First-principles data

With r2SCAN-D4/SMD//B3LYP-D4, we obtain for the reaction Si(CH₃)₃-OSi(OH)₃ + OH⁻ (aqueous Si–O cleavage, cluster model for silylated oxides or low-k films) (associative pathway, 3 additional explicit waters, etchant concentration 1 mol/L) (remark: this method missed its lab check; the change with temperature is unreliable) a log10(k_Eyring/s⁻¹) per bond at 80 °C with 1 mol/L etchant of -0.2.
Calculations on the aqueous cleavage of the Si-N bond of Si(SiH3)(NH2)2-NHSiH3 (a cluster model of silicon-rich nitride) by H3PO4 (associative pathway, 3 additional explicit waters, etchant concentration 1 mol/L) with r2SCAN-D4/SMD//B3LYP-D4 (remark: this method missed its lab check; the change with temperature is unreliable; probably overstates the barrier, as another protonated group would leave first; ωB97M-V's Si-N barriers are far below those from measured etch rates) yield a log10(k_Eyring/s⁻¹) per bond at 80 °C with 1 mol/L etchant of 3.9 and a log10(k_Eyring/s⁻¹) per bond at 160 °C with 1 mol/L etchant of 5.3.
Calculations on the aqueous cleavage of the Si-H bond of Si(SiH3)3-H (a cluster model of silicon) by H2F3⁻ (3 further explicit waters, etchant at 1 mol/L, associative path) with LC-ωPBE-D3(BJ)/SMD//B3LYP-D4 (remark: this method missed its lab check; the change with temperature is unreliable) yield a log10(k_Eyring/s⁻¹) per bond at 80 °C with 1 mol/L etchant of -2.2.
Calculations on the aqueous cleavage of the Ge-Si bond of Ge(SiH3)2F-SiH3 (a cluster model of SiGe) by OH⁻ (3 further explicit waters, etchant at 1 mol/L, associative path) with ωB97M-V/C-PCM//B3LYP-D4 (remark: this method missed its lab check; the change with temperature is unreliable; ωB97M-V's barriers for Ge and SiGe are far above those from measured etch rates) yield a log10(k_Eyring/s⁻¹) per bond at 80 °C with 1 mol/L etchant of -4.8.